Calculated properties

Crystal  System  Theory  Remark  Passivation reaction energy (negative if exothermic) exchanging atoms with hcp Zn and α-Ga (Fermi level at mid-gap of Al0.25Ga0.75N) [eV]
Zn_Ga substituent at a Ga dangling-bond site with three N back-bonds near the SiO2/polar-Al0.25Ga0.75N interfaces  0.6 Å inside Al0.25Ga0.75N from interface 1, where its (0001) metal face meets SiO2  HSE06  one site in one model; a hybrid's energy for a metal is a doubtful reference; not checked against measurements  0.50